[rev-vdW-DF2] CH3N(CH2)CHCN(CH2)CH3* ⟶ CH3N(CH2)CCHN(CH2)CH2* + H* at the Ni-terminated (100) facet of δ-phase Ni2Si (lattice constants b < a < c) (remark: not checked against measurements): surface reaction energy ΔE, each adsorbate in its own cell = 0.27 eV
[rev-vdW-DF2//r²SCAN+rVV10] Ru(0001) with 1.0 Cl per nm² on its terrace, etch step *Ru + *Cl → RuCl(g) (the Ru is an adatom, and takes Cl from the terrace), 1.01 nm² cell (remark: not checked against measurements): reaction energy to the adsorbed product in its lowest form found = 0.02 eV
[rev-vdW-DF2//r²SCAN+rVV10] a-Al2O3 with an OH site density of 7.2 sites/nm², reaction O-H* + Si2H6 → O-SiH3* + SiH4, 1.11 nm² surface unit cell (remark: not checked against measurements; one patch of a glass that a learned potential made; other bonds change too; the slab has a lower form): energy of the adsorbed products relative to the separated reactants = -1.49 eV, reaction energy to the fully separated products, referenced to the separated reactants = -1.23 eV, gaseous product desorption energy = 0.25 eV
[optB88-vdW//r²SCAN+rVV10] amorphous SiO2 with 4.1 OH per nm², reaction [C2H3O2]* + HfCp(NMe2)3 → NMe2* + [C2H3O2]Hf(C5H5)(NMe2)2 (HfCp(NMe2)3 = (cyclopentadienyl)tris(dimethylamido)hafnium) at a full inhibitor layer of acetic acid (bound by AcOH + OH* → C2H3O2* + H2O; 3.4 per nm²), 1.45 nm² cell (remark: not checked against measurements; one patch of a glass that a learned potential made; the separated products may be too high; the slab has a lower form): reaction energy to the fully separated products, referenced to the separated reactants = -0.42 eV
[r²SCAN+rVV10] amorphous RuO2 film on Ru(0001) bearing 3.8 OH/nm² (model of the native oxide on Ru), reaction OH* + Hacac → acac* + H2O (Hacac = acetylacetone (enol)), 1.57 nm² surface unit cell (remark: not checked against measurements; one patch of a glass that a learned potential made): energy of the adsorbed products relative to the separated reactants = -0.71 eV, reaction energy to the fully separated products, referenced to the separated reactants = -0.36 eV, gaseous product desorption energy = 0.34 eV
[r²SCAN+rVV10//rev-vdW-DF2] the reaction SiH2Br2* → SiHBr2* + H* on Si-terminated tetragonal MoSi2(112) (remark: not checked against measurements): surface reaction energy ΔE, each adsorbate in its own cell = -1.34 eV
[optB88-vdW//rev-vdW-DF2] *CH2CH2OH → *CH2CHOH + *H over Rh(111) (remark: not checked against measurements): surface reaction energy ΔE, each adsorbate in its own cell = -0.19 eV
[optB88-vdW//rev-vdW-DF2] Al(N(CH3)2)2(Me-amd)* → Al(N(CH3)2)(Me-amd)* + N(CH3)2* on the Al/Ir-terminated IrAl(110) surface, Me-amd: N,N'-dimethylacetamidinate (remark: this method puts whole depositions too far uphill): surface reaction energy ΔE, each adsorbate in its own cell = -0.14 eV
[optB88-vdW//rev-vdW-DF2] reaction Mo(N(CH3)2)* → Mo(CH3NCH2)* + H* on Mo(110) (remark: this method puts whole depositions too far uphill): surface reaction energy ΔE, each adsorbate in its own cell = -0.63 eV
[optB88-vdW//rev-vdW-DF2] C2H5(a) → CH3(a) + CH2(a), NiSi(111), Ni/Si termination (remark: not checked against measurements): surface reaction energy ΔE, each adsorbate in its own cell = -0.31 eV
[r²SCAN+rVV10//rev-vdW-DF2] the reaction Al(iPr-amd)* → Al* + iPr-amd* on Al/Co-terminated CoAl(110), iPr-amd: N,N'-diisopropylacetamidinate (remark: this method puts whole depositions too far uphill; the slab's lower magnetic state isn't used): surface reaction energy ΔE, each adsorbate in its own cell = 0.90 eV
[r²SCAN+rVV10//rev-vdW-DF2] reaction Al(iPr-amd)* → Al* + iPr-amd* on Cu(111), iPr-amd: N,N'-diisopropylacetamidinate (remark: this method puts whole depositions too far uphill): surface reaction energy ΔE, each adsorbate in its own cell = 1.80 eV
[r²SCAN+rVV10] clean GaAs(001) beta2(2x4), reaction GaCl3(g) → GaCl2* + Cl* (dissociative adsorption; GaCl2 goes to the Ga atom and Cl to the As atom) at a threefold atom at the trench's edge and the dimer atom that it bears (bare Ga and bare As), surface cell area 2.55 nm² (remark: not checked against measurements; one fragment hasn't reached its own site; other bonds change too): reaction energy relative to the separated reactants = 0.13 eV
[rev-vdW-DF2] dissociation of adsorbed BC into adsorbed B and C on the Si-terminated (111) surface of NiSi2 (remark: not checked against measurements): surface reaction energy ΔE, each adsorbate in its own cell = 1.60 eV
[RPBE//rev-vdW-DF2] the reaction CH3NH2* → CH3NH* + H* on Si-terminated ZrSi2(021) (axes c < a < b) (remark: not checked against measurements): surface reaction energy ΔE, each adsorbate in its own cell = -0.93 eV
[r²SCAN+rVV10//rev-vdW-DF2] SiHI2_ad → SiI2_ad + H_ad on TiSi2(021) (C49 phase, Si termination, axes b > c > a) (remark: not checked against measurements; the surface itself rearranges; an adsorbate has partly split): surface reaction energy ΔE, each adsorbate in its own cell = -0.17 eV
[optB88-vdW//r²SCAN+rVV10] AlN(0001), with NH2 on three in four of the top Al atoms and NH3 on the rest, carrying the product of N-H* + RuO4 → N-RuO3(OH)*, reaction RuO3(OH)* + H2 → (RuO3(OH)·H2)* (with its H-H bond parted), 1.00 nm² surface unit cell (remark: not checked against measurements; a structure isn't fully relaxed; the polar slab has an unscreened field; the reference surface relaxed to a lower form; the surface rearranged as it relaxed): ΔE_rxn (separated reactants → adsorbed products, surface annealed) = -2.01 eV
[r²SCAN+rVV10//rev-vdW-DF2] c-C5* → CCCCC* step on the Ir (211) facet, ring-C5: a ring of bare carbon atoms (remark: not checked against measurements): surface reaction energy ΔE, each adsorbate in its own cell = -1.46 eV
[r²SCAN+rVV10//rev-vdW-DF2] Al(N(CH3)2)3* + TaI5* → Al(N(CH3)2)3I* + TaI4* on the Al-terminated Al3Ta(110) surface (remark: this method puts whole depositions too far uphill): surface reaction energy ΔE, each adsorbate in its own cell = -0.60 eV
[r²SCAN+rVV10] amorphous WO3 with 4.1 OH per nm² (a model of tungsten's native oxide), reaction [C4H9O3P]H* + MoCl5 → [C4H9O3P]MoCl4* + HCl at a full inhibitor layer of butylphosphonic acid (bound by BuPO3H2 + OH* → PC4H10O3* + H2O; 1.4 per nm²), less one molecule per cell,, 1.46 nm² cell (remark: not checked against measurements; one patch of a glass that a learned potential made): reaction energy to the fully separated products, referenced to the separated reactants = -0.19 eV
[r²SCAN+rVV10//rev-vdW-DF2] formation of Al(N(CH3)2)I* and N(CH3)2* from Al(N(CH3)2)2I* on the Al-terminated (110) facet of γ-phase TiAl (remark: this method puts whole depositions too far uphill; the slab's lower magnetic state isn't used): surface reaction energy ΔE, each adsorbate in its own cell = 0.08 eV
[r²SCAN+rVV10] clean W(110) surface, reaction Ru(EtCp)2 → C14H17Ru* + H* (by C-H scission; Ru(EtCp)2 = bis(ethylcyclopentadienyl)ruthenium) at a full inhibitor layer of 3-hexyne (bound by hexyne → C6H9* + ½ H2; 3.4 per nm²), 1.48 nm² surface unit cell (remark: not checked against measurements): energy of the adsorbed products relative to the separated reactants = 0.64 eV
[RPBE//rev-vdW-DF2] elementary step *SiH3OC(CH3)(CHC(CH3)(O)) → *acac + *SiH3 over PtSi(011) (Si-terminated, cell with b < a < c), acac: acetylacetonate (remark: not checked against measurements; a lower, chelated state may have been missed): surface reaction energy ΔE, each adsorbate in its own cell = -0.50 eV
[r²SCAN+rVV10//rev-vdW-DF2] the reaction TiH(NH)F* → TiHF* + NH* on N/Ti-terminated TiN(100) (remark: this method puts whole depositions too far uphill): surface reaction energy ΔE, each adsorbate in its own cell = 2.12 eV
[r²SCAN+rVV10//rev-vdW-DF2] elementary step CH3CCH2* + * → CH3CCH* + H* on Al3Ti(110) with Al termination (remark: not checked against measurements): surface reaction energy ΔE, each adsorbate in its own cell = -0.21 eV
[RPBE//rev-vdW-DF2] reaction chain-C6* → CCCCC* + C* on Si-terminated IrSi(011) (axes b < a < c), chain-C6: a chain of bare carbon atoms (remark: not checked against measurements): surface reaction energy ΔE, each adsorbate in its own cell = 1.41 eV
[optB88-vdW//r²SCAN+rVV10] a-HfO2 with an OH site density of 6.7 sites/nm², reaction O-H* + HfCpCl3 → O-HfCl3* + CpH (HfCpCl3 = trichloro(cyclopentadienyl)hafnium) at a full inhibitor layer of bis(dimethylamino)dimethylsilane (bound by SiMe2(NMe2)2 + H* → SiC4H12N* + C2H7N; 1.7 per nm²), less one molecule per cell,, 1.19 nm² surface unit cell (remark: not checked against measurements; one patch of a glass that a learned potential made; other bonds change too): reaction energy to the fully separated products, referenced to the separated reactants = -0.75 eV
[HSE06-D3(BJ)//r²SCAN+rVV10] amorphous Si3N4 with 4.3 NH2 and 4.3 NH per nm², reaction Hthd → thd* + H* (by O-H scission, opening one of the surface's Si-N bonds; Hthd = 2,2,6,6-tetramethyl-3,5-heptanedione (enol)), 2.33 nm² cell (remark: not checked against measurements; its edge-sharing tetrahedra may be unusually reactive; one patch of a glass that a learned potential made; the slab has a lower form): energy of the adsorbed products relative to the separated reactants = -0.56 eV
[RPBE//rev-vdW-DF2] formation of CH* and H* from CH2* on the Mo/N-terminated β-Mo2N(001) slab (remark: not checked against measurements): surface reaction energy ΔE, each adsorbate in its own cell = -0.53 eV
[HSE06-D3(BJ)//r²SCAN+rVV10 with a ωB97M-V cluster correction] Si0.5Ge0.5(100)-(2×1) with its dimer atoms each bearing one F, etch step (*Ge)(*GeF)(*Si)SiF + F(g) → (*Ge)(*Si)SiF2 + *GeF• (F• breaking the Si-Ge dimer bond, from the Si side), initial first coordination shell of one Si: F, Si, Ge and Ge at 1.59, 2.36, 2.39 and 2.47 Å respectively, in-plane cell area 1.22 nm² (remark: not checked against measurements; one random arrangement of the alloy): reaction energy from the separated reactants to the product = -4.50 eV
[optB88-vdW//r²SCAN+rVV10] hydroxylated monoclinic ZrO2(-111), with 4.5 bridging OH per nm², reaction Hf(MeCp)2Me2 → Hf(MeCp)2Me* + Me* (Hf(MeCp)2Me2 = dimethylbis(methylcyclopentadienyl)hafnium), 1.33 nm² cell (remark: not checked against measurements): ΔE_rxn (separated reactants → adsorbed products, surface annealed) = -1.41 eV
[r²SCAN+rVV10//rev-vdW-DF2] surface reaction Al(N(CH3)2)F2(ads) → Al(N(CH3)2)F(ads) + F(ads) on NiAl(110) with Al/Ni termination (remark: this method puts whole depositions too far uphill): surface reaction energy ΔE, each adsorbate in its own cell = 0.89 eV